Computed values

r2SCAN run on tetragonal USbBi [P4/nmm], +3.6% (001) biaxial strain finished: theoretical band-gap energy = 0.00 eV
vdW-DF-cx run on orthorhombic SrSiOSe2 [P2_12_12_1] finished: theoretical band-gap energy = 3.48 eV
r2SCAN run on NbPt3 [Pm-3m], -1.5% uniaxial strain along [001] finished: theoretical band-gap energy = 0.00 eV
OFR2 run on trigonal Sc2N3 [P-3m1] finished: theoretical band-gap energy = 0.00 eV
HSE06+D3(BJ) run on C52H62Si2 [P-1], at 1.5 GPa finished: theoretical band-gap energy = 0.82 eV
HSE06 run on triclinic indium orthotantalate (InTaO4) [P1] finished: theoretical band-gap energy = 4.58 eV
HSE12 run on SrCu2O2 [I41/amd] finished: theoretical band-gap energy = 3.69 eV; vs observed: band gap 3.3 eV (298 K)
OFR2 run on triclinic C20H20F6O4PS12 [P-1] finished: theoretical band-gap energy = 0.00 eV
vdW-DF-cx run on monoclinic KTe3 [C2/m] finished: theoretical band-gap energy = 0.00 eV
HSE06 run on tetragonal Mo3Pt5 [P4/mmm] finished: theoretical band-gap energy = 0.00 eV
HSE06 run on hexagonal SrHOCl [P6_3mc] finished: theoretical band-gap energy = 6.55 eV
DD-RSH-CAM run on orthorhombic Hf4O4TeS3 [Pmm2] (remark: doubtful: the cells may differ in a second way, such as a distortion that only some of them made, so their differences needn't come from the stated change) finished: theoretical band-gap energy = 1.24 eV